First-principles data

[r²SCAN] Ta3O (space group No. 167), (11-20) slab: surface formation energy = 2.18 J/m^2
[r²SCAN] BaTi18N18 (space group No. 123), (001) slab, alternative termination: surface formation energy = 0.46 J/m^2
[r²SCAN] MnFe2Pd (space group Immm), (101) surface: surface formation energy = 2.03 J/m^2
[r²SCAN+rVV10] Na4MgWO6 (space group No. 2), (10-1) slab: surface formation energy = 1.02 J/m^2
[r²SCAN+U] AgFeF5 (space group No. 15), (111) slab (remark: may be polar): surface formation energy = 0.58 J/m^2
[r²SCAN] Ga2GeO5 (space group No. 58), (110) slab: surface formation energy = 0.64 J/m^2
[r²SCAN] brizziite (NaSbO3), (0001) slab: surface formation energy = 0.35 J/m^2
[r²SCAN] MnCoGe4 (space group I4/m), (114) surface: surface formation energy = 0.83 J/m^2